At the HSE06 on r²SCAN geometries level, a Zn atom (bonded to 4 O; 2.36 Å from the defect) at interstitial H (charge +1; as a hydroxyl; nearest metals Zn at 2.4 Å, Zn at 2.4 Å, Zn at 2.4 Å, Ga at 2.4 Å and In at 2.7 Å) in amorphous InGaZnO$_{4}$ with a low mass density of 5.53 g cm⁻³ (remark: such values missed their lab check; a learned potential made the glass) shows an electric quadrupole interaction constant C_Q(⁶⁷Zn) of 23.2 MHz.